First-principles data

HSE06 hybrid DFT gives SiGe3S4Se4 (space group P1, No. 1) a mean distance from Si to its 4 nearest neighbours of 2.208 Å.
r2SCAN meta-GGA predicts that Sn5SiGe2 (space group Cm, No. 8) has a mean distance from Si to its 4 nearest neighbours of 2.616 Å and a mean distance from Sn to its 4 nearest neighbours of 2.730 Å.